Cu3Au-type TaIr3 was studied in optB88-vdW, where its bulk modulus equals 324 GPa.